Computed values

[PBEsol] Sr4LiAg3Te4F4 (I-42m): energy of mixing from SrLiTeF and SrAgTeF in the P4/nmm structure = -5.227 meV/atom
[vdW-DF-cx] Sr2LiAgTe2F2 (P-4m2) (remark: doubtful: it includes the strain energy of another functional's geometry): energy of mixing from SrLiTeF and SrAgTeF in the P4/nmm structure = -4.411 meV/atom